First-principles data

the aqueous equilibrium [Ge(OH)4] + C6H8O7 ⇌ [Ge(C6H6O7)(OH)2(H2O)2], ligand, in any protonation state: citrate / PBE0-D3(BJ)/SMD//B3LYP-D4 with 12 explicit outer waters (remark: not checked against measurements, and ωB97M-V/SMD's mean absolute error on binding constants is 1.8 log units) / log K value for the reaction at 25 °C: 0.8
aqueous-phase [Sb(C4H3O6)(OH)(H2O)]−, seesaw, singlet, ligand bound by 1 alcohol O and 1 carboxyl O, protonated at alcohol O; ligand, in any protonation state: L-tartrate / ωB97M-V/SMD//B3LYP-D4 with 12 explicit outer waters / summed IAO partial charge of the outer waters: -0.37 e
alpha-quartz SiO2, Pd_Si, dopant-favourable growth limit, (Δμ_Pd, Δμ_Si) = (-0.08, -6.86) eV with respect to the elements / r2SCAN with HSE06 band edges (remark: not converged with the cell's size; not checked against measurements) / energy of formation for net charge +2 with the electron chemical potential at the VBM: 3.39 eV / energy of formation for net charge +1 with the electron chemical potential at the VBM: 3.52 eV / energy of formation for net charge 0 with the electron chemical potential at the VBM: 4.89 eV / energy of formation for net charge -1 with the electron chemical potential at the VBM: 8.00 eV / energy of formation for net charge -2 with the electron chemical potential at the VBM: 13.41 eV / formation energy for EF in the middle of the band gap: 4.11 eV
out-diffusion of boron at the (111) face of rhodium, 1.8 boron atoms per square nanometer, reaching the best surface site from the best buried site no deeper than 2.15 Å / BEEF-vdW on rescaled rev-vdW-DF2 geometries (remark: not checked against measurements) / overall energy barrier without zero-point correction: 1.53 eV